DFT results

At the RPA, on RPBE's structures level, the (0001) surface of TiAs in P63/mmc (sites: 1) shows a RPA adsorption energy of H of -1.05 eV.

According to RPA, on RPBE's structures, Hf4TaN4 (001) in I4/m (sites: 1) has a RPA adsorption energy of H of -0.40 eV.

At the RPA, on RPBE's structures level, Pd6Ag2S (111) in Fm-3m (sites: 1) shows a RPA adsorption energy of H of -0.69 eV.

According to RPA, on RPBE's structures, the (111) surface of L12 FePd3 in Pm-3m (sites: 1) has a RPA adsorption energy of H of -0.59 eV, a RPA adsorption energy of S of -1.45 eV and a RPA adsorption energy difference ΔE_H* − ΔE_S* of 0.86 eV.

At the RPA, on RPBE's structures level, Hf3Cu4Si4 (001) in Immm (sites: 1) shows a RPA adsorption energy of H of -0.88 eV, an E_ads^RPA(CO) of -2.34 eV and an E_ads(H) − E_ads(CO) (RPA) of 1.46 eV.

At the RPA, on RPBE's structures level, Cu3SbS4 (111) in P-43m (sites: 1) shows a RPA adsorption energy of H of -0.79 eV.

At the RPA, on RPBE's structures level, Hf2AlC MAX phase (0001) (sites: 1) shows a RPA adsorption energy of H of -1.43 eV.

According to RPA, on RPBE's structures, Cu7Be (111) in Fm-3m (sites: 1) has a RPA adsorption energy of H of -0.34 eV, an E_ads^RPA(CO) of -0.47 eV and an E_ads(H) − E_ads(CO) (RPA) of 0.12 eV.

At the RPA, on RPBE's structures level, Fe2AlB2 MAB phase (111) (sites: 1) shows a RPA adsorption energy of H of -0.38 eV.

At the RPA, on RPBE's structures level, the (0001) surface of α-Ta2C in P-3m1 (sites: 1) shows a RPA adsorption energy of H of -1.26 eV.

According to RPA, on RPBE's structures, the (110) surface of FeGe2 in I4/mcm (sites: 1) has a RPA adsorption energy of H of 0.06 eV.

According to RPA, on RPBE's structures, the (100) surface of Zr5O2 in C2/c (sites: 1) has a RPA adsorption energy of H of -1.07 eV.

At the RPA, on RPBE's structures level, the (001) surface of CuGe2As3 in Cc (sites: 1) shows a RPA adsorption energy of H of -0.59 eV, an E_ads^RPA(CH3) of -0.23 eV and an E_ads(H) − E_ads(CH3) (RPA) of -0.36 eV.

According to RPA, on RPBE's structures, the (001) surface of LaNiO2 in P4/mmm (sites: 1) has a RPA adsorption energy of H of -0.16 eV.

According to RPA, on RPBE's structures, Ta2Ru3Pd3 (001) in Pmmm has a RPA adsorption energy of H of -0.63 eV, an E_ads^RPA(CO) of -1.66 eV and an E_ads(H) − E_ads(CO) (RPA) of 1.03 eV.

According to RPA, on RPBE's structures, the (111) surface of VPd3 in Pm-3m (sites: 1) has a RPA adsorption energy of H of -0.56 eV.

At the RPA, on RPBE's structures level, SrYPd2 (001) in Amm2 (sites: 2) shows a RPA adsorption energy of H of -0.25 eV, an E_ads^RPA(CO) of -0.88 eV and an E_ads(H) − E_ads(CO) (RPA) of 0.63 eV.

According to RPA, on RPBE's structures, the (130) surface of DyNiAl2 in Cmcm has a RPA adsorption energy of H of -0.81 eV, an E_ads^RPA(CO) of -1.35 eV and an E_ads(H) − E_ads(CO) (RPA) of 0.54 eV.

At the RPA, on RPBE's structures level, Bi3GaO6 (110) in Cmc21 (sites: 1) shows a RPA adsorption energy of H of 0.28 eV.

According to RPA, on RPBE's structures, Nb3Ni2 (001) in I4/mmm has a RPA adsorption energy of H of -0.50 eV, an E_ads^RPA(CO) of -1.07 eV and an E_ads(H) − E_ads(CO) (RPA) of 0.57 eV.

At the RPA, on RPBE's structures level, Mg2Zr3Pd3 (10-10) in P63/mcm shows a RPA adsorption energy of H of -0.41 eV, an E_ads^RPA(CO) of -1.34 eV and an E_ads(H) − E_ads(CO) (RPA) of 0.93 eV.

At the RPA, on RPBE's structures level, the (0001) surface of TbCu2Al3 in P6/mmm (sites: 1) shows a RPA adsorption energy of H of -0.60 eV.

According to RPA, on RPBE's structures, SrCoB (001) in P4/nmm (sites: 1) has a RPA adsorption energy of H of -0.83 eV.

According to RPA, on RPBE's structures, YNi2P2 (116) in I4/mmm (sites: 1) has a RPA adsorption energy of H of -0.25 eV.